{"formula": "Al6Ge5", "sg": "R-3c, rhombohedral", "xc": "DFT (r2SCAN)", "total magnetic moment per atom [μB/atom]": 0.0}
{"formula": "ZnCrF5", "sg": "C2/c", "xc": "r2SCAN+U", "remark": "the magnetic order is undecided", "total magnetic moment per atom [μB/atom]": 0.4}
{"formula": "La2Ni2Ge", "sg": "Immm, orthorhombic", "xc": "DFT (r2SCAN)", "total magnetic moment per atom [μB/atom]": 0.0}
{"formula": "ZnBeTe2", "sg": "P-4m2, tetragonal", "xc": "r2SCAN+rVV10", "total magnetic moment per atom [μB/atom]": 0.0}